Calculated properties

sinoite (disilicon dinitride oxide), vanadium at the Si position, charge -2, spin 3/2, about C1 symmetry, nucleus: Si with 1 O at 1.64 Å and 3 N at 1.65 to 1.76 Å, 3.28 Å from the atom with the most spin / r2SCAN on HSE06 geometries / Voronoi atomic spin population ρ 0.015 electrons
O interstitial in amorphous In-Ga-O (In:Ga = 1:5), site where the 0 charge state forms a peroxide anion, each O coordinated to two Ga, at 2.00 and 2.09 Å for one O and 1.87 and 1.99 Å for the other / DD-PBE0 (remark: a learned potential made the glass; not checked against measurements, and a related check on crystals missed; a single hole may be bound too weakly; one site in one model; includes a lasting rearrangement of the glass) / (0/-) defect level below the bottom of the conduction band 1.24 eV / (0/-) defect level above the top of the valence band 3.15 eV
hydroxylated α-Al2O3(0001), with 15.3 bridging OH per nm², band of the bend of OH bonded to two Al (mixed with the bend of OH bonded to two Al and Mo; the highest in wavenumber of 7 such; one mode per cell) at the reacting site before the step O-H* + (O)2MoF4* → (O)3MoF3* + HF (earlier: MoF6 binds at O-H and loses F as HF, then the grafted group loses F as HF to another O-H), 1.4 nm² cell / r2SCAN+rVV10 / relative contribution of the named vibration to the band 77 %
reaction of aqueous H3PO4 with the B(NH2)2–NHB(NH2)2 cluster (BN model) breaking the B–N bond, microsolvated by 3 extra waters, 1 mol/L etchant, associative route / r2SCAN-D4/SMD//B3LYP-D4 (remark: this method missed its lab check; the change with temperature is unreliable; probably overstates the barrier, as another protonated group would leave first) / log₁₀(k_TST/s⁻¹) per bond (80 °C, [etchant] = 1 M) 5.7 / log₁₀(k_TST/s⁻¹) per bond (160 °C, [etchant] = 1 M) 7.2
polar orthorhombic (Pca21) HfO2 with Ce on 12.5% of the cation sites, clamped to the polar phase's (111) plane at +2% biaxial strain, in its own lowest orientation, one quasi-random Hf28Ce4O64 cell / r2SCAN (remark: not checked against measurements) / min(apc, bpc, cpc) 5.130 Å / intermediate axis length of the pseudocubic unit cell 5.155 Å / longest pseudocubic lattice parameter 5.337 Å
amorphous Ga-Zn oxide (Ga:Zn = 5:1), Zn atom (with a share of the trapped electrons; neighbours O at 1.95, 2.05 and 2.06 Å; nearest metal Ga at 2.46 Å; 4.11 Å from the defect) at interstitial H (charge -1; as a hydroxyl; nearest metals Ga at 2.4 Å, Ga at 2.5 Å, Zn at 2.8 Å, Ga at 2.9 Å and Ga at 3.0 Å) / HSE06 on r2SCAN geometries (remark: such values missed their lab check; a learned potential made the glass; metals trap two of the electrons; includes a lasting rearrangement of the glass; the sign means little, as η is near 1) / ⁶⁷Zn quadrupolar coupling constant C_Q 19.7 MHz / asymmetry ηQ of the quadrupole coupling tensor 0.94
Ta atom inserted into amorphous Si3N4, in charge state +2, EF = (E_VBM + E_CBM)/2, averaged over the most favourable site per cell / PBEsol on r2SCAN geometries (remark: not checked against measurements; a learned potential made the glass; the guest binds to a flaw of the glass in some cells) / formation energy in the Ta-rich limit (bulk Ta reference) 1.88 eV / solution energy (atomic Ta reference) -7.05 eV
Si0.5Ge0.5(100)-(2×1), with one Cl on each dimer atom, C atom (in C5H5; bonded to 2 C, and to Si of the surface) of reacted MgCp2 (turned into C10H10ClMg (with Cl from the slab, on Cl and Si)), coverage 0.82 per nm² / HSE06 ΔSCF on r2SCAN+rVV10 geometries (remark: not checked against measurements; one random arrangement of the alloy; other products may be lower; less sure, as electrons probably drifted into a level that the hole pulls down) / carbon 1s core-electron binding energy shift (ΔCEBE) relative to the C site bonded to H, 2 C and Mg in a free magnesocene molecule -0.63 eV
(0001) surface of α-quartz SiO2 bearing 9.7 geminal silanols per nm², band of the rock of CH3 bonded to Si (the 3rd highest in wavenumber of 3 such; one mode per cell) at the reacting site after the step O-H* + SiMe3(NMe2) → O-SiMe3* + HNMe2, in-plane cell area of 1.4 nm² / PBEsol (remark: not checked against measurements; the product may have lower forms) / per-cell infrared absorption intensity for light polarized normal to the surface 14 km/mol
gaseous Ge(OMe)4, name: tetramethoxygermane / binary-encounter-Bethe (BEB) theory on G0W0 levels//ωB97X-D3(BJ) (remark: this method missed its lab check) / peak total electron-impact ionisation cross-section 21.9 Å²
monoclinic HfO2 [P21/c], Sc on Hf's site next to Si on Hf's site, in its lowest form at each charge / r2SCAN (remark: not checked against measurements) / lowest principal value of the elastic dipole tensor for q = -1, EF = E_VBM (positive = expansive) -17.0 eV / second-largest principal value of the elastic dipole tensor Pij at q = -1 with the Fermi level at the valence band edge (positive sign for expansion) 3.5 eV / elastic dipole tensor, max. principal value (q = -1, EF at VBM, > 0 for expansion) 9.4 eV
wurtzite beryllium oxide, Ca at the Be position (Ca_Be) / DD-RSH-CAM / Ca–O nearest-neighbour bond length for charge +1 2.03 Å / displacement of Ca from the lattice site in charge state +1 0.14 Å / Ca–O nearest-neighbour bond length for charge 0 2.04 Å / displacement of Ca from the lattice site in charge state 0 0.04 Å / Ca–O nearest-neighbour bond length for charge -2 2.04 Å / displacement of Ca from the lattice site in charge state -2 0.14 Å